Calculated properties

r2SCAN with a full core hole run on amorphous In-Ga mixed oxide with a molar In-to-Ga ratio of 1:5, O atom (neighbours Ga at 1.87 Å (which has 4 O), Ga at 1.89 Å (4 O), In at 2.11 Å (5 O); 2.23 Å from the defect) at an O vacancy (charge 0; the missing O was bonded to 3 Ga; nearest metals Ga at 1.5 Å, Ga at 1.6 Å, Ga at 2.3 Å, In at 3.1 Å and Ga at 3.4 Å) (remark: such values missed their lab check; a learned potential made the glass) finished: shift of the onset of the O K-edge absorption (relative to the same atom without the defect) = 0.09 eV, shift of the centroid of the O K-edge absorption (relative to the same atom without the defect) = -0.15 eV
LAK with a full core hole on r2SCAN geometries run on a-In–Ga–Zn–O with cation ratio In:Ga:Zn = 3:2:1, O atom (of a hydroxyl; neighbours Ga at 1.90 Å (which has 4 O), In at 2.21 Å (6 O); H at 0.976 Å; 0.98 Å from the defect) at interstitial H (charge +1; as a hydroxyl; nearest metals Ga at 2.4 Å, Ga at 2.7 Å, In at 2.8 Å, Ga at 3.1 Å and Ga at 3.4 Å) (remark: such values missed their lab check; a learned potential made the glass) finished: shift of the onset of the O K-edge absorption (relative to the same atom without the defect) = 1.82 eV, shift of the centroid of the O K-edge absorption (relative to the same atom without the defect) = 0.49 eV
r2SCAN with half a core hole run on amorphous Ga-Zn mixed oxide with a molar Ga-to-Zn ratio of 2:1, O atom (neighbours Ga at 1.81 Å (which has 4 O), Zn at 1.90 Å (4 O), Zn at 1.90 Å (4 O); 3.13 Å from the defect) at an O vacancy (charge +2; the missing O was bonded to 2 Ga and 2 Zn; nearest metals Ga at 2.1 Å, Zn at 2.2 Å, Ga at 2.4 Å, Ga at 3.5 Å and Zn at 3.5 Å) (remark: such values missed their lab check; a learned potential made the glass; includes a lasting rearrangement of the glass) finished: shift of the onset of the O K-edge absorption (relative to the same atom without the defect) = -0.47 eV, shift of the centroid of the O K-edge absorption (relative to the same atom without the defect) = 0.25 eV
r2SCAN with half a core hole run on amorphous InGaZnO4 of low density (5.53 g/cm³), O atom (neighbours Ga at 1.85 Å (which has 4 O), Zn at 2.06 Å (5 O), In at 2.18 Å (5 O); 1.74 Å from the defect) at an O vacancy (charge +2; the missing O was bonded to 2 In and 2 Zn; nearest metals In at 2.0 Å, Zn at 2.5 Å, In at 2.6 Å, Zn at 3.1 Å and Zn at 3.3 Å) (remark: such values missed their lab check; a learned potential made the glass; includes a lasting rearrangement of the glass) finished: shift of the onset of the O K-edge absorption (relative to the same atom without the defect) = -1.07 eV, shift of the centroid of the O K-edge absorption (relative to the same atom without the defect) = -0.55 eV
LAK with a full core hole on r2SCAN geometries run on a-In–Ga–Zn–O with cation ratio In:Ga:Zn = 2:3:1, O atom (of a hydroxyl; neighbours Ga at 1.96 Å (which has 5 O), Ga at 2.09 Å (5 O), In at 2.19 Å (6 O); H at 0.989 Å; 0.99 Å from the defect) at interstitial H (charge +1; as a hydroxyl; nearest metals Ga at 2.6 Å, Ga at 2.6 Å, In at 2.7 Å, Zn at 2.8 Å and Ga at 2.8 Å) (remark: such values missed their lab check; a learned potential made the glass; includes a lasting rearrangement of the glass) finished: shift of the onset of the O K-edge absorption (relative to the same atom without the defect) = 2.19 eV, shift of the centroid of the O K-edge absorption (relative to the same atom without the defect) = 1.38 eV
r2SCAN with a full core hole run on a-In–Ga–Zn–O with cation ratio In:Ga:Zn = 3:1:1, O atom (of a hydroxyl; neighbours In at 2.10 Å (which has 6 O), In at 2.11 Å (5 O), In at 2.25 Å (6 O); H at 0.991 Å; 0.99 Å from the defect) at interstitial H (charge +1; as a hydroxyl; nearest metals In at 2.3 Å, In at 2.6 Å, In at 2.7 Å, In at 2.9 Å and In at 3.3 Å) (remark: such values missed their lab check; a learned potential made the glass; includes a lasting rearrangement of the glass) finished: shift of the onset of the O K-edge absorption (relative to the same atom without the defect) = 2.31 eV, shift of the centroid of the O K-edge absorption (relative to the same atom without the defect) = 1.13 eV
r2SCAN with half a core hole run on amorphous In-Zn mixed oxide with a molar In-to-Zn ratio of 1:2, O atom (neighbours Zn at 1.89 Å (which has 4 O), Zn at 1.90 Å (4 O), In at 2.19 Å (5 O); 3.12 Å from the defect) at an O vacancy (charge 0; the missing O was bonded to 2 In and 2 Zn; nearest metals Zn at 1.5 Å, Zn at 1.6 Å, In at 2.3 Å, In at 2.6 Å and Zn at 2.9 Å) (remark: such values missed their lab check; a learned potential made the glass) finished: shift of the onset of the O K-edge absorption (relative to the same atom without the defect) = -0.47 eV, shift of the centroid of the O K-edge absorption (relative to the same atom without the defect) = 0.06 eV
r2SCAN with half a core hole run on amorphous Ga-Zn oxide (Ga:Zn = 5:1), O atom (neighbours Ga at 1.90 Å (which has 4 O), Ga at 1.90 Å (5 O), Ga at 2.12 Å (5 O), Zn at 2.14 Å (4 O); 3.09 Å from the defect) at an O vacancy (charge +2; the missing O was bonded to 3 Ga and 1 Zn; nearest metals Ga at 2.1 Å, Ga at 2.3 Å, Ga at 2.8 Å, Zn at 2.9 Å and Ga at 3.1 Å) (remark: such values missed their lab check; a learned potential made the glass; includes a lasting rearrangement of the glass) finished: shift of the onset of the O K-edge absorption (relative to the same atom without the defect) = 0.19 eV, shift of the centroid of the O K-edge absorption (relative to the same atom without the defect) = 0.03 eV